La3Mg5 [Im-3m] | r²SCAN | unscreened plasma energy of free electrons 2.77 eV | lowest plasmon 10.44 eV | plasmonic quality −ε1/ε2 at 633 nm 0.37 | sunlight absorbed by an opaque piece 36 % | daylight through a 10 nm film 26 % | mean interband ε2 from 800 to 2500 nm 44
cubic CsAg$_{3}$Cd$_{4}$F$_{12}$ [Im-3, No. 204] | r2SCAN shifted to the HSE06 gap | onset of direct absorption at 10 per μm 6.30 eV | direct absorption at 589 nm 0.00 per μm | efficiency of an ideal solar cell 0.5 μm thick by direct absorption 0.7 %
tetragonal Cu$_{2}$MnTiS$_{4}$ [I-42m, No. 121] | r²SCAN | formation energy -0.95 eV/atom
tetragonal CaAg$_{2}$Ga$_{2}$ [I4/mmm, No. 139] | r²SCAN | bulk modulus 67 GPa
LaNiAs2 [P4/nmm] | r²SCAN | absorption of a small sphere in water (400 to 700 nm) 21 μm²/μm³ | absorption of a small sphere in water (700 to 1350 nm) 6.1 μm²/μm³
Ba5Pt2AlO11 [Pnma] | r²SCAN | field gradient Vzz (Al) -2.20 ×10²¹ V/m² | field gradient's asymmetry (Al) 0.66 | quadrupole coupling size (Al) 7.81 MHz | highest NQR line (Al) 2.19 MHz
monoclinic BaCuZn$_{4}$ [C2/m, No. 12] | r²SCAN | colour CIELAB (L*) 85 | colour CIELAB (a*) -3 | colour CIELAB (b*) 1 | colour CIELAB (C*) 3
Hg2Se2U [C2/m, #12] | r2SCAN+rVV10 | plasma frequency 2.34 eV | rms Fermi velocity 3.81 ×10⁵ m/s | resistivity times mean free path 36.3 ×10⁻¹⁶ Ω m² | lowest plasma frequency 1.50 eV | highest plasma frequency 2.92 eV | resistivity times mean free path along best axis 22.8 ×10⁻¹⁶ Ω m²
monoclinic K$_{2}$Tl$_{2}$PtO$_{6}$ [C2/m, No. 12] | r2SCAN shifted to the HSE06 gap | refractive index at long wavelengths 2.20 | electronic permittivity 4.85 | refractive index at 589 nm 2.34 | birefringence at long wavelengths 0.351 | birefringence at 589 nm 0.456 | onset of direct absorption at 1 per μm 2.98 eV
monoclinic Tl$_{3}$SmY$_{2}$Se$_{6}$ [C2/m, No. 12] | r2SCAN+rVV10 | band centre from the valence band top (filled shells, Se 4p) -2.66 eV
rhombohedral PuH$_{2}$Br [R-3m, No. 166] | HSE | calculated band gap 3.15 eV
rhombohedral La$_{11}$Mn$_{3}$C$_{18}$ [R-3, No. 148] | r²SCAN | gap slope with pressure 1.8 meV/GPa | calculated gap slope with log volume -0.19 eV | calculated least direct gap slope with log volume -0.52 eV | hydrostatic bulk modulus 106 GPa
triclinic K$_{4}$ZrS$_{4}$ [P-1, No. 2] | r2SCAN+rVV10 | electrons per atom (filled shells, K 3p) 6.0 | band centre from the valence band top (filled shells, K 3p) -12.70 eV | electrons per atom (filled shells, Zr 4d) 2.7 | electrons per atom (filled shells, S 3p) 5.0 | band centre from the valence band top (filled shells, S 3p) -0.91 eV
hexagonal Ac(OH)$_{3}$ [P6$_{3}$/m, No. 176] | r2SCAN shifted to the HSE06 gap | refractive index at long wavelengths 1.70 | electronic permittivity 2.90 | refractive index at 589 nm 1.72 | birefringence at long wavelengths 0.013 | birefringence at 589 nm 0.017 | Abbe number 57
orthorhombic SrPdZn [Pnma, No. 62] | r²SCAN | mean Bader charge (Sr) 1.32 e | mean Bader charge (Pd) -1.18 e | mean Bader charge (Zn) -0.15 e
orthorhombic Sr$_{2}$PdSn$_{6}$ [Amm2, No. 38] | r²SCAN | interband ε2 (0.5 eV) 39 | interband ε2 (0.75 eV) 30 | interband ε2 (1 eV) 32 | interband ε2 (1.25 eV) 23 | interband ε2 (1.5 eV) 16 | interband ε2 (2 eV) 15
tetragonal La$_{2}$Ni$_{4}$P$_{3}$ [I-4m2, No. 119] | r²SCAN | states at the Fermi level 0.28 per eV per atom
hexagonal RbYTe$_{2}$ [P6$_{3}$/mmc, No. 194] | r2SCAN+rVV10 | mean Bader charge (Rb) 0.78 e | mean Bader charge (Y) 1.89 e | mean Bader charge (Te) -1.33 e
Mg3CoPt12 [P4/mmm] | r²SCAN | electrons per atom (filled shells, Co 3d) 7.5 | band centre from the Fermi level (filled shells, Co 3d) -2.95 eV | electrons per atom (filled shells, Pt 5d) 9.0 | band centre from the Fermi level (filled shells, Pt 5d) -3.42 eV
tetragonal TaFeRh$_{2}$ [P4/mmm, No. 123] | r2SCAN + SOC | magnetic anisotropy constant -0.71 MJ/m³ | magnetic anisotropy energy -0.25 meV per magnetic atom | spin magnetisation 0.55 T
Sc2GeS4 [Pnma] | r2SCAN + SOC | valence spin splitting 0.00 meV | valence spin splitting coefficient α 0.00 eV Å | conduction spin splitting 0.00 meV | conduction spin splitting coefficient α 0.00 eV Å
tetragonal NiFeN [P4/mmm, No. 123] | r²SCAN | site moments (Fe) 2.65 μB | site moments (N) 0.09 μB
orthorhombic Ti$_{4}$Cr$_{2}$Ge$_{5}$ [Ibam, No. 72] | r²SCAN (remark: metallic, and in good metals electrons carry most of the heat) | bulk over shear modulus 1.29 | longitudinal sound speed 6.08 km/s | transverse sound speed 3.75 km/s | mean sound speed 4.14 km/s | Debye temperature 498 K | minimum lattice thermal conductivity 1.2 W/(m K)
tetragonal SrPtAl$_{3}$ [I4mm, No. 107] | r²SCAN (remark: metallic, and in good metals electrons carry most of the heat) | electronic thermal conductivity by Wiedemann Franz at 300 K 52 W/(m K) | bulk over shear modulus 1.98 | longitudinal sound speed 4.83 km/s | transverse sound speed 2.66 km/s | mean sound speed 2.96 km/s | Debye temperature 321 K | minimum lattice thermal conductivity 0.75 W/(m K)